When unstrained SnS2 (hexagonal, P-3m1) is measured, the band gap is 2.22 eV (300 K). rhombohedral SnS₂ [R-3m, #166] ((0001)-plane biaxial strain: -0.8%) was studied in PBEsol, where its calculated band gap equals 1.40 eV.
ZnAlPSe [R3m] (+2.4% biaxial strain in the (0001) plane, other dimensions held) was studied in HSE06, where its calculated band gap equals 2.83 eV.